First-principles data

WC predicts that rhombohedral SrPbSSe (R3m) has an average electron effective mass of 0.22 mₑ.

DFT-PBEsol gives monoclinic Ge2PN3 (P21) (remark: doubtful) an average electron effective mass of 0.60 mₑ.

vdW-DF3-opt1 gives ScTlS2 (R-3m) an average electron effective mass of 0.90 mₑ.

mTASK predicts that BaCa3Te4 (Pm-3m) has an average electron effective mass of 0.39 mₑ.